Sn2SSe (Cm)
functional: PET-MAD-S 1.6 (machine-learned potential)
Γ-point frequency of the computational cell's topmost phonon branch: 188.5 cm⁻¹

AgAuAl2 (P4mm)
functional: EAM (force field)
remark: doubtful: it relaxed to a cell whose proportions differ from the given one's by over 8%
Γ-point frequency of the computational cell's topmost phonon branch: 234.4 cm⁻¹